First-principles data

Calculations on Ga$_4$SbAs$_3$ [Cm] (+3% uniaxial strain along [001]) with PBEsol yield an energy relative to the unstrained cell of 6.763 meV/atom and a uniaxial stress, positive in tension of 2.994 GPa. Calculations on Zr$_2$NiS$_4$ [Cm] (-3% uniaxial strain along [010]) with GFN1-xTB (tight binding) (remark: doubtful: it relaxed to a cell whose proportions differ from the given one's by over 8%) yield an energy relative to the unstrained cell of 3.466 meV/atom and a uniaxial stress, positive in tension of -1.843 GPa. Calculations on In7AlSb8 [Amm2] (-2% uniaxial strain along [010]) with PBEsol yield an energy relative to the unstrained cell of 2.061 meV/atom and a uniaxial stress, positive in tension of -1.059 GPa. Calculations on CoPd [Pmma] (+3% biaxial strain in the (001) plane, other dimensions held) with MEAM (force field) yield an energy relative to the unstrained cell of 42.28 meV/atom and a mean in-plane stress, positive in tension of 15.94 GPa.